First-principles data

We ran GGA-PBEsol on Mg$_3$Na$_2$P$_2$S (P4/mmm) and found that its near-Fermi-level density of states (DOS, window half-width ≈ 0.2 eV) is 0.193 states/eV per atom.